DFT results

We ran DFT-PBEsol on Mg2SnSiN4 [Pc] and found that its mean atomic volume is 12 Å³/atom.